First-principles data

Q: What does rev-vdW-DF2 give for the band of the Hf-O stretch of O bonded to Hf and In (mixed with the motion of the slab's own bonds; one mode per cell) at the reacting site after the step Hf-O-H* + InMe3 → Hf-O-InMe2* + CH4 (earlier: HfCl4 binds at O-H and loses Cl as HCl, then H2O replaces the grafted group's Cl with OH, releasing HCl (three times)) on hydroxylated α-cristobalite SiO2(101) (single silanols, 4.9 OH/nm²) (1.6 nm² surface cell) (remark: not checked against measurements; the product may have lower forms; less sure, as it couples to atoms that were held)?
A: The absolute IR intensity A per cell (E-field perpendicular to the surface) is 41 km/mol.

Q: What does PBEsol give for the band of the umbrella of SnH3 bonded to Si (one mode per cell) at the reacting site after the step SnH4(g) → SnH3* + H* (at two bonded surface atoms (bare Si and bare Si)) on H-terminated Si(110) (apart from the reaction site) (1.3 nm² surface cell) (remark: not checked against measurements; the product may have lower forms; rough, from few k-points)?
A: The in-plane IR intensity per cell (x + y) is 150 km/mol.

Task: estimate the PBEsol result for the band of the rock of NH2 bonded to Si (3 modes per cell) at the reacting site before the step N-H* + SiPh(OMe)3 → N-SiPh(OMe)2* + MeOH on β-Si3N4(0001) with 6.0 NH2/nm² and 6.0 NH/nm² (1.5 nm² surface cell) (remark: not checked against measurements; rough, from few k-points).
Answer: in-plane IR intensity per cell (x + y) 370 km/mol